{"compound": "CdSe", "system": "sheet", "method": "DFT-PBEsol", "mean distance to the nearest neighbour [Å]": 2.731, "height between the outermost atoms [Å]": 3.239, "lattice constant a [Å]": 3.862, "mean distance from the Cd site to its 5 nearest neighbours [Å]": 2.768}
{"compound": "GaAlN2", "space_group": "Cm", "system": "+2% biaxial strain in the (100) plane, other dimensions held", "method": "DFT-PBEsol", "mean distance to the nearest neighbour [Å]": 1.929, "shortest distance from N to its first shell of neighbours [Å]": 1.907, "longest distance from N to its first shell of neighbours [Å]": 1.985}
{"compound": "NiCd3", "space_group": "Pm-3m", "system": "on the lattice of PdCd3", "method": "DFT-PBEsol", "mean distance to the nearest neighbour [Å]": 2.942, "mean distance from the Ni site to its 12 nearest neighbours [Å]": 2.942}
{"compound": "Mn6SSe4Te", "space_group": "P3m1", "system": "in the Zn6SSe4Te lattice", "method": "DFT-PBEsol", "mean distance to the nearest neighbour [Å]": 2.425, "mean distance from the Mn site to its 4 nearest neighbours [Å]": 2.460}
{"compound": "cubic sodium tantalate", "space_group": "Pm-3m", "system": "strained +3% in shear between [110] and [001]", "method": "DFT (LDA)", "mean distance to the nearest neighbour [Å]": 2.119, "shortest distance from O to its first shell of neighbours [Å]": 1.962, "longest distance from O to its first shell of neighbours [Å]": 1.963}
{"compound": "gallium selenide", "system": "nanosheet, +0.5% uniaxial strain along the shortest lattice vector", "method": "DFT (r2SCAN)", "mean distance to the nearest neighbour [Å]": 2.452, "height between the outermost atoms [Å]": 4.748, "shortest distance from Se to its first shell of neighbours [Å]": 2.463, "longest distance from Se to its first shell of neighbours [Å]": 2.467, "transverse strain in the plane [%]": -0.124}
{"compound": "Pb2Si2S4TeSe3", "system": "sheet", "method": "DFT-PBE", "mean distance to the nearest neighbour [Å]": 2.390, "height between the outermost atoms [Å]": 4.906, "lattice constant a [Å]": 7.108, "lattice constant b [Å]": 14.97, "mean distance from the Pb site to its 6 nearest neighbours [Å]": 3.044}
{"compound": "CdMnSe2", "space_group": "R-3m", "system": "uniaxial [0001] strain of +1.5%, laterally clamped", "method": "DFT-PBE", "mean distance to the nearest neighbour [Å]": 2.774, "shortest distance from Se to its first shell of neighbours [Å]": 2.737, "longest distance from Se to its first shell of neighbours [Å]": 2.884}
{"compound": "Ba2CoSe2O6Cl2", "space_group": "Pnnm", "system": "uniaxial [010] strain of -1.5%, laterally clamped", "method": "DFT-PBEsol", "mean distance to the nearest neighbour [Å]": 2.011, "shortest distance from Co to its first shell of neighbours [Å]": 2.029, "longest distance from Co to its first shell of neighbours [Å]": 2.029}
{"compound": "cubic diamond (carbon)", "system": "(001) plane strained biaxially by +2%, remaining dimensions unchanged", "method": "DFT-PBEsol", "mean distance to the nearest neighbour [Å]": 1.561, "shortest distance from C to its first shell of neighbours [Å]": 1.561, "longest distance from C to its first shell of neighbours [Å]": 1.561}
{"compound": "magnesite (magnesium carbonate)", "system": "uniaxial [11-20] strain of +3.6%, laterally clamped", "method": "DFT-PBE", "mean distance to the nearest neighbour [Å]": 1.466, "shortest distance from Mg to its first shell of neighbours [Å]": 2.124, "longest distance from Mg to its first shell of neighbours [Å]": 2.195}
{"compound": "K2PdC2", "space_group": "P-3m1", "system": "in the Rb2PdC2 lattice", "method": "DFT-PBEsol", "mean distance to the nearest neighbour [Å]": 2.155, "mean distance from the K site to its 12 nearest neighbours [Å]": 3.489}